crystal  system  theory  remark  result
reaction Ni(Me-amd)2* → Ni(CH3NC(CH3)NCH2)(Me-amd)* + H* on Ni(111)  Me-amd: N,N'-dimethylacetamidinate  harmonic transition-state theory on RPBE//rev-vdW-DF2  -  log10 of the backward rate constant in site⁻¹ s⁻¹ at 300 °C and unit coverages 6.3; log₁₀ of the surface reaction probability per collision from the gas phase at 300 °C -19.5
decomposition of surface-bound HCOOH to surface-bound CHOH and O on Ru(0001) with 5.9 coadsorbed CH3 per nm²  1.02 nm² surface supercell  harmonic transition-state theory on optB88-vdW//rev-vdW-DF2  the same calculation in rev-vdW-DF2 missed its lab check on clean surfaces' barriers; an adsorbed state may be short-lived  log10 of the backward rate constant in site⁻¹ s⁻¹ at 300 °C and unit coverages 3.6
H loss from SiHCl3* to give SiCl3* and H* on the Si-terminated (110) facet of Mo3Si already carrying 8.9 C adatoms per nm²  1.35 nm² surface supercell  harmonic transition-state theory on RPBE//rev-vdW-DF2  the surface itself rearranges; an adsorbed state may be short-lived; may include a further rebuilding of the surface  log10 of the backward rate constant in site⁻¹ s⁻¹ at 300 °C and unit coverages -1.7
reaction H2* → 2 H* on Ni-terminated δ-Ni2Si(100) (axes b < a < c) precovered with 13.4 Si per nm²  1.05 nm² surface supercell  harmonic transition-state theory on r2SCAN+rVV10//rev-vdW-DF2  the same calculation in rev-vdW-DF2 missed its lab check on clean surfaces' barriers; the surface itself rearranges  log10 of the backward rate constant in site⁻¹ s⁻¹ at 300 °C and unit coverages -7.9
reaction RhCp(CO)2* → RhCp(CO)* + CO* on Rh(111)  -  harmonic transition-state theory on rev-vdW-DF2  this method missed its lab check on barriers; an adsorbate's ring lies on the surface, and has nearly left its metal; it probably has a faster way to split  log10 of the backward rate constant in site⁻¹ s⁻¹ at 300 °C and unit coverages 7.1
elementary reaction SiH2Cl2* → SiH2Cl* + Cl* on Si-terminated WSi2(112) (tetragonal phase) at a preadsorbed Si coverage of 14.5 nm⁻²  1.24 nm² surface supercell  harmonic transition-state theory on r2SCAN+rVV10//rev-vdW-DF2  the same calculation in rev-vdW-DF2 missed its lab check on clean surfaces' barriers; the surface itself rearranges; the layer rearranges into a lower form than its reference; the search may have missed a lower arrangement of the layer  log10 of the backward rate constant in site⁻¹ s⁻¹ at 300 °C and unit coverages -4.1; log₁₀ of the surface reaction probability per collision from the gas phase at 300 °C -3.7
SiBr3N(CH3)2(ads) → N(CH3)2(ads) + SiBr3(ads) on Mo/Si-terminated t-MoSi2(110)  -  harmonic transition-state theory on optB88-vdW//rev-vdW-DF2  the same calculation in rev-vdW-DF2 missed its lab check on barriers; only an estimate, as no saddle converged  log10 of the backward rate constant in site⁻¹ s⁻¹ at 300 °C and unit coverages 2.8; log₁₀ of the surface reaction probability per collision from the gas phase at 300 °C 0.0
reaction Al(EtCp)I2* → Al(EtCp)I* + I* on Al/Co-terminated CoAl(110)  -  harmonic transition-state theory on r2SCAN+rVV10//rev-vdW-DF2  the same calculation in rev-vdW-DF2 missed its lab check on barriers; an adsorbate's ring lies on the surface, and has nearly left its metal; the barrier may be far too high, as the path may not begin at the reactant's lowest pose; the slab's lower magnetic state isn't used  log10 of the backward rate constant in site⁻¹ s⁻¹ at 300 °C and unit coverages 4.8
the reaction AlH3Cl* → AlH2Cl* + H* on Al/Ru-terminated RuAl(110)  -  harmonic transition-state theory on rev-vdW-DF2  this method missed its lab check on barriers  log10 of the backward rate constant in site⁻¹ s⁻¹ at 300 °C and unit coverages 3.1
reaction Ti(cyclo[CCHCHCHCH])(CH3)2(Cp)* → Ti(CH3)2(Cp)* + cyclo[CCHCHCHCH]* on Si/Ti-terminated C54-TiSi2(131) (axes a < b < c)  -  harmonic transition-state theory on RPBE//rev-vdW-DF2  -  log10 of the backward rate constant in site⁻¹ s⁻¹ at 300 °C and unit coverages -10.9
reaction H2O* + I* → HI* + OH* on Al-terminated Ni2Al3(10-11)  -  harmonic transition-state theory on r2SCAN+rVV10//rev-vdW-DF2  the same calculation in rev-vdW-DF2 missed its lab check on barriers  log10 of the backward rate constant in site⁻¹ s⁻¹ at 300 °C and unit coverages 12.1
formation of surface-bound ethylcyclopentadienyl and SiI2 from adsorbed cyclo[C(CH2CH3)(SiI2)CHCHCHCH] on the mixed Co–Si termination of CoSi2(110)  -  harmonic transition-state theory on rev-vdW-DF2  this method missed its lab check on barriers; an adsorbate has partly split  log10 of the backward rate constant in site⁻¹ s⁻¹ at 300 °C and unit coverages 5.3
SiH3CH3* → SiH2CH3* + H* step on Si-terminated NbSi2(10-12) at a N(CH3)2 precoverage of 3.9 nm⁻²  1.53 nm² surface supercell  harmonic transition-state theory on rev-vdW-DF2  this method missed its lab check on clean surfaces' barriers; the surface itself rearranges; the layer rearranges into a higher form than its reference, and a lower one may exist  log10 of the backward rate constant in site⁻¹ s⁻¹ at 300 °C and unit coverages 5.2
dissociation of adsorbed Si2H6 into 2 adsorbed SiH3 on Mo(110) at a Cp precoverage of 2.3 nm⁻²  1.75 nm² surface supercell  harmonic transition-state theory on r2SCAN+rVV10//rev-vdW-DF2  the same calculation in rev-vdW-DF2 missed its lab check on clean surfaces' barriers; the path may rise further; only an estimate, as no saddle converged  log10 of the backward rate constant in site⁻¹ s⁻¹ at 300 °C and unit coverages -26.8
the reaction SiH3CH3* → CH3* + SiH3* on Ru/Si-terminated CsCl-type RuSi(110) precovered with 3.1 PF3 per nm²  0.97 nm² cell  harmonic transition-state theory on rev-vdW-DF2  this method missed its lab check on clean surfaces' barriers; the surface itself rearranges  log10 of the backward rate constant in site⁻¹ s⁻¹ at 300 °C and unit coverages 7.0; log10(sr) at 300 °C, with sr the reactive sticking coefficient without blocking by the layer -3.4
reaction Ir(MeCp)(chd)* → Ir(cyclo[C(CH2)CHCHCHCH])(chd)* + H* on Ir(111)  chd: 1,3-cyclohexadiene  harmonic transition-state theory on optB88-vdW//rev-vdW-DF2  the same calculation in rev-vdW-DF2 missed its lab check on barriers; an adsorbate's ring lies on the surface, and has nearly left its metal  log10 of the backward rate constant in site⁻¹ s⁻¹ at 300 °C and unit coverages -14.6